DFT results

1. adsorbed CH3CH2CH2CH3 on W(110): detailed balance with unit sticking on optB88-vdW//rev-vdW-DF2 (remark: the same calculation in rev-vdW-DF2 missed its lab check on binding energies) log10 k_des (s⁻¹) at 200 °C 10.1, log10 k_des (s⁻¹) at 300 °C 11.0, log10 k_des (s⁻¹) at 400 °C 11.7
2. gas-phase reaction AuMe3(NCMe) → AuMe3 + MeCN, NCMe: acetonitrile: a collision-limit estimate on ωB97M(2)//PBE0-D3(BJ) (remark: not checked against measurements) log10 of an upper bound on the high-pressure rate constant in s⁻¹ at 200 °C 7.1, log10 of an upper bound on the high-pressure rate constant in s⁻¹ at 300 °C 8.9, log10 of an upper bound on the high-pressure rate constant in s⁻¹ at 400 °C 10.1
3. gas-phase dissociative ionization e⁻ + BMeEt → BMe + C2H5⁺ + 2 e⁻: B2GP-PLYP-D3(BJ)//ωB97X-D3(BJ) (remark: not checked against measurements) thermochemical threshold at 0 K 11.17 eV
4. α-quartz SiO2 (P3221), H interstitial (H_i), charge -1, C1 symmetry, local vibrational mode: the highest of 3, mainly a stretch of Si-H: r2SCAN (remark: the neighbours' giving way would lower it by roughly 1%) v = 0 → 1 transition wavenumber in this mode's one-dimensional anharmonic potential 1985 1/cm, anharmonic first-overtone frequency 3915 1/cm, anharmonic fundamental wavenumber with deuterium substituted for hydrogen 1439 1/cm, ν(H)/ν(D) (anharmonic) 1.379, percentage change in wavenumber from harmonic to anharmonic -2.9 %
5. isolated neutral Ca–Kr atom pair, lowest electronic state found, relative to the separated-atom limit: scalar-relativistic r2SCAN (remark: not checked against measurements) pair potential V(r) at r = 2 Å 4.568 eV, pair potential V(r) at r = 2.2 Å 2.333 eV, pair potential V(r) at r = 2.4 Å 1.239 eV, pair potential V(r) at r = 2.6 Å 0.706 eV, pair potential V(r) at r = 2.8 Å 0.438 eV, pair potential V(r) at r = 3 Å 0.293 eV
6. amorphous SiCN:H with a hydrogen content of 21 at.% (simulation cell Si46N32C26H28), reaction Si-H + NH3 → Si-NH2 + H2 of one molecule with one Si-H bond, at one 1.49 Å bond picked for a low product, with the attacked Si bonded to 1 H, 2 N and 1 C, and the leaving H to 1 Si: transition-state theory on r2SCAN+rVV10 (remark: not checked against measurements; the glass is a bond-switching model; this glass's gap and easiest reactions may be those of defects; may be several orders of magnitude too high; no tunnelling or back reaction) log10 of the first-order rate constant in s⁻¹ at 25 °C for a molecule adjacent to the bond -8.8, base-10 logarithm of the per-bond reaction rate in s⁻¹ under equilibrium with the gas phase (p = 1 bar, T = 25 °C) -9.7
7. amorphous In-Ga-Zn oxide (In:Ga:Zn = 1:3:2), O atom (bonded to 1 In, 1 Ga and 1 Zn; to 1 In, 1 Ga and 2 Zn without the defect; 2.39 Å from the defect) at an O vacancy (charge +2; the missing O was bonded to 2 In, 1 Ga and 1 Zn; nearest metals In at 2.1 Å, Ga at 2.2 Å, Zn at 2.5 Å, Zn at 3.6 Å and In at 3.6 Å): HSE06 on r2SCAN geometries (remark: such values missed their lab check; a learned potential made the glass) ¹⁷O quadrupole coupling C_Q (eQV_zz/h) 5.29 MHz
8. TiSi2 (Fddd), C54-type structure, setting with b < a < c, [001] tensile loading, remaining stresses relaxed to zero: r2SCAN (remark: past the first instability in r2SCAN) energy relative to the unstrained structure at 25% tensile strain 502.8 meV atom⁻¹
9. isolated neutral Ru–Pd atom pair, lowest electronic state found, relative to the separated-atom limit: scalar-relativistic Hartree-Fock (remark: not checked against measurements) pair potential V(r) at r = 0.35 Å 8120.9 eV, pair potential V(r) at r = 0.4 Å 5565.8 eV, pair potential V(r) at r = 0.45 Å 3956.3 eV, pair potential V(r) at r = 0.5 Å 2910.3 eV, pair potential V(r) at r = 0.6 Å 1663.7 eV, pair potential V(r) at r = 0.7 Å 968.3 eV
10. gas-phase reaction SiH2I2 → SiI2 + H2: CCSD(T)//PBE0-D3(BJ) (remark: the same calculation in ωB97M-V missed its lab check) Δ‡H at 298 K (one step) 263.2 kJ/mol
11. polar Pca2₁ phase of ZrO2 with 12.5 cat.% Ti, zero stress, single Zr28Ti4O64 SQS, homogeneous polarization switching via Pbcm, O ions crossing the cation planes: r2SCAN+rVV10 (remark: this method missed its lab check; real films switch at far lower fields) ideal coercive field from the steepest point of the switching energy profile, forward 11.5 MV/cm, intrinsic coercive field from the maximum slope of the switching path, backward 11.5 MV/cm
12. (0001) surface of β-Si3N4 with 6.0 OH and 6.0 NH groups per square nanometre, reaction OH* + EtOH → OEt* + H2O (EtOH = ethanol), at a gas pressure of 10 Pa, in a 1.50 nm² simulation cell: transition-state theory on r2SCAN+rVV10 (remark: this method missed its lab check on sticking probabilities; the slab has a lower form) log10 of the net rate per site in s⁻¹ at 150 °C, for this reaction in the absence of competing ones -17.0, log10 of the net rate per site in s⁻¹ at 250 °C, for this reaction in the absence of competing ones -13.8, log10 of the net rate per site in s⁻¹ at 350 °C, for this reaction in the absence of competing ones -11.7, log10 of the net rate per site in s⁻¹ at 450 °C, for this reaction in the absence of competing ones -10.1
13. one Pd atom on free-standing monolayer h-BN with a single B vacancy, at 2% biaxial tension, where it lands, in a periodic sheet of 71 atoms: HSE06+rVV10 on r2SCAN+rVV10 geometries E_HOMO − E_vac (atom side) -5.44 eV, lowest unoccupied level relative to vacuum on the atom side -3.81 eV
14. a-Hf2Si2O5N2, reaction Hf-N + H2O → Hf-OH + H-N of one molecule with one Hf-N bond, at one 2.17 Å bond picked as typical, with the attacked Hf bonded to 3 N and 5 O, and the leaving N to 1 Si and 3 Hf at angles of 90°, 109° and 125° to the bond: PBE0-D3(BJ) on r2SCAN+rVV10 geometries (remark: the same calculation in r2SCAN+rVV10 missed its lab check on reaction energies; a learned potential made the glass; other bonds change too; the search is unsure in glasses with a metal; the attacked bond doesn't fully break) reaction energy ΔE referenced to the isolated molecule and the bare glass, negative if favorable 0.40 eV
15. electron ionization of gaseous AsH(OH) with neutral loss of AsH to leave OH⁺ and 2 free electrons: B2GP-PLYP-D3(BJ)//ωB97X-D3(BJ) (remark: not checked against measurements) thermochemical threshold at 0 K 16.17 eV
16. ZnCl2* → ZnCl* + Cl* on Ni(111): harmonic transition-state theory on optB88-vdW//rev-vdW-DF2 (remark: the same calculation in rev-vdW-DF2 missed its lab check on barriers) log10 of the forward rate constant in s⁻¹ at 200 °C 11.7, log10 of the forward rate constant in s⁻¹ at 300 °C 11.8, log10 of the forward rate constant in s⁻¹ at 400 °C 11.9, log10 of the reverse rate constant in s⁻¹ at 300 °C, per site at unit coverages 8.2, log₁₀ of the surface reaction probability per collision from the gas phase at 300 °C 0.0
17. amorphous Al2O3 surface with an OH density of 7.2 nm⁻², reaction O-H* + SiMe3Cl → O-SiMe3* + HCl (SiMe3Cl = chlorotrimethylsilane), at a gas pressure of 10 Pa, in a 1.11 nm² simulation cell: transition-state theory on optB88-vdW//r2SCAN+rVV10 (remark: r2SCAN+rVV10 missed its lab check on sticking probabilities; a lower path may exist; one patch of a glass that a learned potential made; other bonds change too; the slab has a lower form) Arrhenius activation energy referenced to the adsorbed state at 250 °C 0.52 eV, log10[k(250 °C)/s⁻¹] for the adsorbed precursor state reacting 5.9, log kb (base 10, backward reaction, s⁻¹) at 250 °C 6.1, decadic logarithm of the reaction probability per incident molecule at 250 °C -3.4
18. La3Ge3Cl2 (C2/m), r²SCAN geometry, b < c < a setting: HSE06 + Boltzmann transport with a constant mean free path (remark: the same calculation in r2SCAN missed its lab check; without dispersion, so weakly bound layers or chains may lie too far apart; the mean Hall coefficient's sign depends on the scattering that is assumed; so anisotropic that a polycrystal's value can lie far from the mean) ordinary Hall coefficient R0 in the weak-field limit at 295 K, averaged over directions (negative for electron-like carriers) 11.9 ×10⁻¹⁰ m³/C
19. amorphous TiO2 surface with an OH density of 4.1 nm⁻², reaction O-H* + Ru(tmm)(CO)3 → O-Ru(CO)3(tmm·H)* (Ru(tmm)(CO)3 = tricarbonyl(trimethylenemethane)ruthenium) at a full inhibitor layer of 3-hexyne (bound by hexyne + H* → C6H11*; 2.7 per nm²), at a gas pressure of 10 Pa, in a 1.46 nm² simulation cell: transition-state theory on rev-vdW-DF2//r2SCAN+rVV10 (remark: not checked against measurements; one patch of a glass that a learned potential made; the product can fall back, so it assumes a further step that takes 1 s; with estimated vibrations) log10 of the net rate per site in s⁻¹ at 150 °C, for this reaction in the absence of competing ones -23.6, log10 of the net rate per site in s⁻¹ at 250 °C, for this reaction in the absence of competing ones -21.8, log10 of the net rate per site in s⁻¹ at 350 °C, for this reaction in the absence of competing ones -20.5
20. HF-covered hydroxylated monoclinic HfO2(-111) (terminal OH 2.3 nm⁻², bridging OH 2.3 nm⁻², HF 0.8 nm⁻²), reaction HF(g) → HF(surface, split or whole), in-plane supercell area: 1.31 nm2: HSE06//r2SCAN+rVV10 (remark: not checked against measurements) ΔEr averaged over coverage from 0 to this value -1.80 eV
21. Li/P co-substituted wurtzite AlN with cation-site fractions of 4.17% Li and 4.17% P, zero pressure, one Al44Li2P2N48 SQS: HSE06 (remark: the same calculation in r2SCAN+rVV10 missed its lab check) thickness-extensional coupling factor squared, k_t² 7.2 %
22. native oxide of Co metal (wurtzite CoO(0001) model, 5.7 bridging OH groups per nm²), H2O adsorbed on a full inhibitor layer of acetylacetone (enol) (bound by Hacac + OH* → C5H7O2* + H2O; 2.8 per nm²), 1.40 nm² periodic slab model: optB88-vdW//r2SCAN+rVV10 (remark: r2SCAN+rVV10 missed its lab check on layers' densities and losses; includes a rearrangement of the surface; this method nearly closes the oxide's gap) molecular adsorption energy (negative if bound) -1.10 eV
23. gaseous MoH(CO)2, name: dicarbonylhydridomolybdenum: ωB97M-V//ωB97X-D3(BJ) (remark: not checked against measurements) vertical ionization energy 7.75 eV, vertical electron affinity 1.14 eV
24. NiSi2 (Fm-3m), Si randomly substituted for Ni, 12.1 defects per 100 lattice sites, i.e. 36% of the Ni sublattice: PBEsol (remark: the lattice partly rebuilt itself on relaxing; a cell changed shape, which a film might not allow) calculated density 3.96 g/cm3, ΔV/V0 vs. the defect-free crystal with equal site count (uncertainty ≥ 0.5 percentage points) 11.2 %
25. monoclinic Hf0.5Zr0.5O2, space group P21/c, with Sc on 3.12% and Ta on 3.12% of cation sites, zero pressure, one Hf15Zr15ScTaO64 SQS: r2SCAN (remark: not checked against measurements) one third of the trace of the optical dielectric tensor 4.72
26. AlH3* → AlH2* + H* on Ru(0001): harmonic transition-state theory on optB88-vdW//rev-vdW-DF2 (remark: the same calculation in rev-vdW-DF2 missed its lab check on barriers) log10 of the forward rate constant in s⁻¹ at 200 °C 13.0, log10 of the forward rate constant in s⁻¹ at 300 °C 13.1, log10 of the forward rate constant in s⁻¹ at 400 °C 13.1, log10 of the reverse rate constant in s⁻¹ at 300 °C, per site at unit coverages 12.8, log₁₀ of the surface reaction probability per collision from the gas phase at 300 °C 0.0
27. amorphous In-Ga-Zn oxide (In:Ga:Zn = 4:1:1), In atom (neighbours O at 2.10, 2.11, 2.13 and 2.31 Å; H at 1.82 and 2.29 Å; nearest metal In at 3.17 Å; 1.82 Å from the defect) at an O vacancy holding two H (charge 0; as two H on metals; the missing O was bonded to 3 In and 1 Zn; nearest metals In at 2.1 Å, In at 2.1 Å, In at 2.1 Å, In at 3.3 Å and In at 3.8 Å): r2SCAN (remark: not checked against measurements; a learned potential made the glass; includes a lasting rearrangement of the glass; with the core hole its sign may differ) initial-state indium 1s core-electron binding energy minus its mean value in the film without defects 0.16 eV, change in the atom's initial-state In 1s binding energy on introducing the defect -0.04 eV
28. gas-phase dissociation InMe2(PH3) → InMe(PH3) + CH3: CCSD(T)//ωB97X-D3(BJ) (remark: not checked against measurements) bond strength (BDE, 0 K) 1.13 eV
29. CH2CHCH2 adsorbed on Mo(321), periodic surface cell of 1.11 square nanometres: optB88-vdW//rev-vdW-DF2 (remark: a forced packing, past saturation) mean energy of formation per adsorbate from CH4(g) and H2(g) at 8.1 per nm² 2.88 eV
30. CH2 on NH-terminated TiN(111), with 1 ML NH in the next-layer N sites, molecularly adsorbed at 1.08 per nm²: RPBE (remark: an idealized termination; at best metastable, as a reacted form is lower in r2SCAN+rVV10) shortest bond from adsorbate C to surface Ti 2.16 Å
31. the reaction CH2CH* → C2H2* + H* on Si-terminated TiSi(210) (axes b < c < a): rev-vdW-DF2 r(C···H) of the scissile bond in the transition structure 1.52 Å, modulus of the imaginary harmonic frequency of the transition structure on a rigid slab 949 1/cm, net charge on the adsorbate at the saddle point (Bader partitioning) -1.79 e, E_ZPE(TS) − E_ZPE(IS) -0.12 eV
32. one Ru-for-Al substitution 2.3 Å deep in θ-CuAl2(001) with Al termination: RPBE on rescaled rev-vdW-DF2 geometries (remark: the same calculation in rev-vdW-DF2 missed its lab check on pure metals) Ru_Al defect formation energy with chemical potentials from solid Ru and solid Al -0.10 eV, energy of segregation from the corresponding site 4.7 Å deep to this site (negative if favorable) 0.05 eV